DFT results

Crystal  Space group  Case  Functional  Remark  Result
amorphous In-Zn oxide (In:Zn = 1:2)  -  O atom (bonded to 2 In and 2 Zn; 3.44 Å from the defect) at an O vacancy (charge 0; the missing O was bonded to 4 Zn; nearest metals Zn at 1.4 Å, Zn at 1.6 Å, Zn at 1.7 Å, Zn at 2.3 Å and Zn at 3.1 Å)  r²SCAN  such values missed their lab check; a learned potential made the glass  quadrupole coupling C_Q of ¹⁷O 1.70 MHz; field-gradient asymmetry η 0.67
cleavage of the Si–O bond of a Si(OH)2-O unit in the ring cluster Si(OH)2O(SiH2O)4 (modelling SiO2) by H2PO4⁻ in aqueous solution  -  3 further explicit waters, etchant at 1 mol/L, associative path  LC-ωPBE-D3(BJ)/SMD//B3LYP-D4  this method missed its lab check  Gibbs energy of the reactant complex relative to the separated reactants (25 °C) 6.5 kJ/mol; Gibbs energy of the first transition state relative to the separated reactants (Si-O forms, 25 °C) 32.4 kJ/mol; Gibbs energy of the intermediate relative to the separated reactants (adduct, 25 °C) 21.8 kJ/mol; Gibbs energy of the second transition state relative to the separated reactants (Si-O breaks and H transfer, 25 °C) 44.0 kJ/mol; Gibbs energy of the product complex relative to the separated reactants (25 °C) -0.1 kJ/mol
(111) face of silicon in which each topmost atom carries one CH3  -  F atom (bonded to C of the surface) of reacted ClF3 (split into ClF (with no bond to the surface), CH3F (with CH3 from the slab, with no bond to the surface) and F (on Si)), coverage 0.87 per nm²  r²SCAN on r²SCAN+rVV10 geometries  other products may be lower  Bader charge of F (ground state) -0.65 e
H2F3⁻ attack on Si(OH)F2-OH in aqueous solution with Si–O bond cleavage  -  3 further explicit waters, etchant at 1 mol/L, associative path  LC-ωPBE-D3(BJ)/SMD//B3LYP-D4  this method missed its lab check  Gibbs energy of the reactant complex relative to the separated reactants (25 °C) 11.1 kJ/mol; Gibbs energy of the first transition state relative to the separated reactants (Si-F forms and H transfer, 25 °C) 33.1 kJ/mol; Gibbs energy of the first intermediate relative to the separated reactants (adduct, 25 °C) -3.0 kJ/mol; Gibbs energy of the second transition state relative to the separated reactants (H transfer, 25 °C) 13.4 kJ/mol; Gibbs energy of the second intermediate relative to the separated reactants (adduct, 25 °C) 4.6 kJ/mol; Gibbs energy of the third transition state relative to the separated reactants (Si-O breaks, 25 °C) 29.8 kJ/mol
diffusion of the pair of substitutional Cl and a vacancy on N sites along the (10-12) twin boundary in WC-type TaN  -  -  PBEsol  not checked against measurements; not relaxed in its magnetic state  segregation energy from the same defect in bulk TaN (negative if bound) -4.35 eV
uncoated AlN(10-10) substrate  -  ordered monolayer of the carboxylic acid C7H5F9O2 (R-COOH → RCOO* + H*, R = 1H,1H,2H,2H-perfluorohexyl, H* on a surface anion), 3.24 molecules per nm², 1 per cell  r²SCAN+rVV10 on rev-vdW-DF2 geometries  not checked against measurements  reaction energy per molecule (from the uncoated surface and the gas, negative if favourable) -5.44 eV
CO-precovered (7.8 nm⁻²), Si-terminated NiSi2(111) with adsorbed SiH3CH3  -  1.15 nm² cell  rev-vdW-DF2  an adsorbed state may be short-lived; the layer has a lower arrangement that the search missed; the layer is metastable  net Bader charge on the adsorbate 0.02 e; work function change on adsorption -0.12 eV; highest harmonic wavenumber of the adsorbate 3036 cm-1
HfO2 on SiO2 on Si(001) (model 2)  -  Si atom (bonded to 1 F at 1.59 Å, 1 O at 1.63 Å and 2 Si at 2.32 to 2.33 Å; bonded to the added F; 0.6 Å into the Si from the Si/SiO2 interface at the channel's lower face) at a Si dangling bond (backed by two Si and one O) with added F (charge 0; at the Si/SiO2 interface at the channel's lower face) in a stack  HSE06 ΔSCF  atoms' shifts narrowly missed their lab check; one small model of the interface; the frozen core made Si's shifts 12% too large in test molecules  core-level Si 2p binding-energy shift (relative to the same atom without the defect) 0.84 eV
low quartz SiO2(10-10) with 7.6 vicinal hydroxyls per nm²  -  Cl atom (bonded to Zr; one of 4 alike) of intact adsorbed ZrCl4, coverage 0.76 per nm²  PBEsol ΔSCF on r²SCAN+rVV10 geometries  its lab check passed, but had no case like this  core-level Cl 2p3/2 binding energy (from the vacuum level of the adsorbate-free surface, calibrated to one measured line) 204.74 eV
amorphous In-Ga-Zn oxide (In:Ga:Zn = 1:3:6)  -  Ga atom (bonded to 4 O and 1 H; to 4 O without the defect; 1.92 Å from the defect) at interstitial H (charge -1; as H on metal; nearest metals Zn at 1.7 Å, Ga at 1.9 Å, Zn at 2.1 Å, Ga at 2.4 Å and Zn at 2.9 Å)  HSE06 on r²SCAN geometries  such values missed their lab check; a learned potential made the glass; usually not the lowest form at this charge  quadrupole coupling C_Q of ⁷¹Ga -15.2 MHz
reaction Ru(CH3C(O)CHC(CH2)O)(acac)(CO)2* → Ru(acac)(CO)2* + CH3C(O)CHC(CH2)O* on Al/Ru-terminated RuAl(110)  -  acac: acetylacetonate  r²SCAN+rVV10//rev-vdW-DF2  the same calculation in rev-vdW-DF2 missed its lab check; the barrier may be far too high, as the path may not begin at the reactant's lowest pose; the slab's lower magnetic state isn't used  activation barrier from the adsorbed reactant 0.71 eV
Ir(111) slab with a p(2×2) array of O adatoms in threefold fcc positions (¼ monolayer)  -  C atom (bonded to O and Co, and to Ir of the surface; one of 2 alike) of intact adsorbed CoCp(CO)2, coverage 0.98 per nm²  RPBE ΔSCF on r²SCAN+rVV10 geometries  not checked against measurements; at best metastable, as a reacted form is lower; a bond of the surface opens  core-level C 1s binding-energy shift (relative to C bonded to O and Co in gaseous CoCp(CO)2, after adding the adsorbate-free surface's work function) -1.37 eV
amorphous In-Ga oxide (In:Ga = 1:1)  -  O atom (of those within 4 Å) whose 1s level changes most at an O vacancy holding one H (charge +1)  LAK ΔSCF on r²SCAN geometries  not checked against measurements; a learned potential made the glass; without the cell's charged background, about 0.2 eV higher per unit of positive charge; some sites aren't minima in HSE06; some sites include a lasting rearrangement of the glass  core-level O 1s binding-energy shift (relative to its element's mean in the defect-free film, mean over 24 sites) 0.23 eV; core-level O 1s binding-energy shift (relative to its element's mean in the defect-free film, lowest of 24 sites) -0.62 eV; core-level O 1s binding-energy shift (relative to its element's mean in the defect-free film, highest of 24 sites) 1.34 eV; core-level O 1s binding-energy shift (relative to its element's mean in the defect-free film, mean over the 4 sites where it's bonded to 3 Ga) 0.57 eV; core-level O 1s binding-energy shift (relative to its element's mean in the defect-free film, mean over the 5 sites where it's bonded to 2 In and 1 Ga) 0.17 eV; core-level O 1s binding-energy shift (relative to its element's mean in the defect-free film, mean over the 4 sites where it's bonded to 2 In and 2 Ga) 0.23 eV
amorphous InGaZnO4 with 6.9 OH per nm²  -  band of the Ga-O stretch of OH bonded to Ga (one mode per cell) at the reacting site before the step O-H* + O-SiH3* → (O)2SiH2* + H2 (earlier: SiH3(NiPr2) binds at O-H and loses NiPr2 as HNiPr2), 1.2 nm² cell  r²SCAN+rVV10  such values missed their lab check in r2SCAN+rVV10; one small patch, and a learned potential made the glass  harmonic wavenumber 623 cm-1
amorphous Ga-Zn-O with Ga:Zn = 1:2  -  O atom (bonded to 4 Zn; 2.97 Å from the defect) at interstitial H (charge -1; as H on metal; nearest metals Zn at 1.7 Å, Zn at 1.8 Å, Zn at 1.9 Å, Zn at 2.6 Å and Zn at 3.3 Å)  r²SCAN  such values missed their lab check; a learned potential made the glass; usually not the lowest form at this charge  quadrupole coupling C_Q of ¹⁷O 3.66 MHz; field-gradient asymmetry η 0.47
a-In–Ga–Zn–O with cation ratio In:Ga:Zn = 2:3:1  -  Ga atom (bonded to 5 O; 3.59 Å from the defect) at an O vacancy (charge +2; the missing O was bonded to 1 In and 2 Ga; nearest metals Ga at 2.3 Å, Ga at 2.4 Å, In at 2.6 Å, Zn at 2.8 Å and Ga at 3.1 Å)  LAK on r²SCAN geometries  such values missed their lab check; a learned potential made the glass; includes a lasting rearrangement of the glass  quadrupole coupling C_Q of ⁷¹Ga -19.7 MHz
SiO2 on Si(001)  -  Si atom (bonded to 3 Si at 2.34 to 2.40 Å and 1 As at 2.39 Å; bonded to the added As; 1.9 Å into the Si from the interface) at a Si dangling bond (backed by three Si, a model of the Pb1 centre) with As in place of the Si (charge 0; 0.5 Å into the Si from the interface) in a stack  HSE06 ΔSCF  atoms' shifts narrowly missed their lab check; one small model of the interface; the frozen core made Si's shifts 12% too large in test molecules  core-level Si 2p binding-energy shift (relative to the mean line inside the Si without the defect) 0.21 eV
wurtzite gallium mononitride  P63mc  fluorine interstitial defect neighboring gallium-site cadmium, in its lowest form at each charge  r²SCAN  the pair may not be bound; not checked against measurements  relaxation volume (charge -2, Fermi level at the valence band top) 17.0 Å³; relaxation volume (charge -2, Fermi level at the conduction band bottom) 5.6 Å³; slope of the formation energy with tensile biaxial strain in the (001) plane (charge -2, Fermi level at the valence band top) -279 meV/%; slope of the formation energy with tensile strain under uniaxial stress along [100] (charge -2, Fermi level at the valence band top, minimum over orientations) -103 meV/%; slope of the formation energy with tensile strain under uniaxial stress along [100] (charge -2, Fermi level at the valence band top, maximum over orientations) -90 meV/%
single Nb adatom at a close-packed step of V(110)  -  -  transition-state theory on PBEsol  the same calculation in r2SCAN+rVV10 missed its lab check on barriers; the prefactor is assumed, and may be tenfold off  rate per path of descending the step by exchange (25 °C) 1.8e+10 s⁻¹; rate per path of descending the step by exchange (100 °C) 4.6e+10 s⁻¹
InSb:Be (F-43m, N_Be = 2.3×10²⁰ cm⁻³, 1.56% of In sites)  -  periodic array of neutral dopants, at the undoped r2SCAN+rVV10 lattice, no spin-orbit coupling  LAK on r²SCAN geometries  not checked against measurements  Fermi level below the valence band edge (undoped host with as many holes in rigid bands) 0.126 eV; density of states at the Fermi level (undoped host with as many holes in rigid bands) 2.8e+21 per eV per cm³
additional molybdenum atom in the amorphous SiO2 matrix  -  charge 0, mean over cells  r²SCAN  a learned potential made the glass; charge or spin leaves the guest in some cells; an electronic state is unsure  strain energy of the glass (at the transition state of migration) 0.77 eV
bimolecular gas-phase exchange NiHCl + AlH3 → NiH2 + AlH2Cl  -  -  ωB97X-D3(BJ)  -  Ni-Cl distance (reacting bond in the first reactant) 2.12 Å; Ni-Cl Mayer bond order (reacting bond in the first reactant) 0.98; Hirshfeld charge on the Ni in the first reactant 0.42 e; Al-H distance (reacting bond in the second reactant) 1.59 Å; Al-H Mayer bond order (reacting bond in the second reactant) 0.95; Hirshfeld charge on the Al in the second reactant 0.49 e
interstitially incorporated Ag in H-containing amorphous SiOCN (11% H)  -  charge 0, mean over cells' lowest sites  HSE06 on r²SCAN geometries  not checked against measurements; the glass is a bond-switching model  solution energy (against a free Ag atom) -0.19 eV
the gas-phase dissociation WO2(OtBu)2⁺ → WO(OtBu)2⁺ + O  -  -  ωB97M-V//ωB97X-D3(BJ)  not checked against measurements  dissociation energy at 0 K 4.11 eV
diamond-cubic germanium  -  substitutional nitrogen neighboring substitutional boron, net spin 2 μB at charge -2 and 1 μB at charge -3  HSE06 + one-dimensional multiphonon theory  one charge is never the lowest (negative U); the spin is unsure; a lower electronic state was found; it has rearranged away from the named sites; the pair isn't bound at some charges; from an extrapolated curve; such values missed their lab check badly, and real capture can be far faster  direct multiphonon capture cross-section at 300 K (electron capture at charge -2) 5.3e-16 cm²; direct multiphonon capture cross-section at 150 K (electron capture at charge -2) 2.7e-16 cm²; direct multiphonon capture cross-section at 450 K (electron capture at charge -2) 6.5e-16 cm²; direct multiphonon capture coefficient at 300 K (electron capture at charge -2) 1.3e-08 cm³/s; activation energy of the capture cross-section near 300 K (electron capture at charge -2) 0.02 eV
a-In–Ga–Zn–O with cation ratio In:Ga:Zn = 1:1:2  -  O atom (bonded to 1 In, 1 Ga and 2 Zn; 3.13 Å from the defect) at an O vacancy holding one H (charge +1; as H on metal; the missing O was bonded to 2 In and 2 Zn; nearest metals Zn at 1.7 Å, In at 2.2 Å, In at 2.5 Å, Zn at 2.7 Å and Ga at 3.2 Å)  r²SCAN  such values missed their lab check; a learned potential made the glass  quadrupole coupling C_Q of ¹⁷O 1.81 MHz; field-gradient asymmetry η 0.84
a-In–Ga–Zn–O with cation ratio In:Ga:Zn = 1:3:2  -  Ga atom (with a share of the trapped electrons; neighbours O at 1.84, 1.89 and 1.91 Å; nearest metal In at 2.70 Å; 1.37 Å from the defect) at an O vacancy with one H 3.8 Å away (charge -1; as H on metal; the missing O was bonded to 3 Ga; the metals nearest to the vacant site are Ga at 1.4 Å, In at 2.1 Å, Zn at 2.4 Å, Ga at 3.3 Å and Ga at 3.4 Å)  HSE06 ΔSCF on r²SCAN geometries  not checked against measurements; a learned potential made the glass; metals trap two of the electrons, and in HSE06 such forms are almost never as stable as charge +1; without the cell's charged background, about 0.2 eV higher per unit of positive charge  core-level Ga 2p binding-energy shift (relative to its element's mean in the defect-free film) -0.64 eV
a Ga dangling bond (backed by two As and one O) with added F near the interface of Al2O3 on Ga-terminated GaAs(001)  -  0.5 Å into the GaAs from interface 2, the lower cation-terminated (001) face of GaAs against Al2O3  r²SCAN  one site in one model; the site was built around H, so may be tight; a lower structure may be missing; not checked against measurements  passivation reaction energy (negative if exothermic) exchanging atoms with F2 molecules (Fermi level at mid-gap of GaAs) -4.67 eV; passivation reaction energy (negative if exothermic) from HF, releasing 1/2 H2 (Fermi level at mid-gap of GaAs) -1.86 eV
zinc-blende AlP  F-43m  B on P's site, neutral, 2 unpaired electrons, 1e20 defects/cm³  HSE06 (partly with r²SCAN force constants) + T-matrix and Boltzmann transport  the same calculation in r2SCAN missed its lab check; leaves out scattering by the defect's spin or reorientation; rough, as its electronic state depends on the k-points; rough, as an atom is too loosely held to be harmonic  mean phonon-defect scattering rate (1 THz) 3.3 ns⁻¹; mean phonon-defect scattering rate (1.5 THz) 59 ns⁻¹; mean phonon-defect scattering rate (2 THz) 270 ns⁻¹; mean phonon-defect scattering rate (3 THz) 110 ns⁻¹; mean phonon-defect scattering rate (4 THz) 66 ns⁻¹; mean phonon-defect scattering rate (6 THz) 43 ns⁻¹
Cu(acac)2 adsorbed on Al-terminated θ-CuAl2(001) precovered with 16.4 H per nm²  -  1.83 nm² cell, acac: acetylacetonate  r²SCAN+rVV10//rev-vdW-DF2  the same calculation in rev-vdW-DF2 missed its lab check on clean surfaces; the surface itself rearranges; the layer rearranges into a higher form than its reference, and a lower one may exist; it may split as it lands; may include a further rebuilding of the surface; the clean surface was searched harder than the layer; it binds differently on the clean surface  change in adsorption energy from the clean surface (positive if weaker) 0.43 eV
baddeleyite-type hafnium(IV) oxide  -  hafnium-site niobium neighboring hafnium-site barium, charge -1, atom: O with 1 Nb at 1.87 Å, 1 Hf at 2.13 Å and 1 Ba at 2.59 Å, 1.9 Å from the defect  r²SCAN ΔSCF  such values missed their lab check  core-level O 1s binding-energy shift (relative to the same site in the perfect crystal) -0.07 eV; core-level O 1s binding-energy shift (relative to the mean over O's sites in the perfect crystal) -0.31 eV; initial-state part of the O 1s shift (relative to the same site in the perfect crystal) 0.32 eV; final-state (screening) part of the O 1s shift (relative to the same site in the perfect crystal) -0.39 eV
gaseous LaCl3(thf)⁻  -  doublet, anion of: trichloro(tetrahydrofuran)lanthanum  ωB97X-D3(BJ)  -  zero-point energy 3.318 eV